Simulation summary

Cd3SnSTe3 (P3m1), -1.6% biaxial strain in the (11-20) plane by r2SCAN => volume 33 Å³/atom
Ge4Si3 (R3m) by GFN1-xTB (tight binding) => volume 23 Å³/atom